Simulation summary

1. S_Ru substitutional defect at the coincidence-site interface of RuAl(110) and TiN(111) with Ti termination of TiN, most stable solute position, Γ = 1/1.64 atoms/nm², 13:21 interface supercell, twisted by 11.3°, TiN lattice strained 1.7% and -1.2%: r²SCAN (remark: an idealized interface, with no sites tried inside the TiN) Voronoi volume of the S solute 14.9 Å³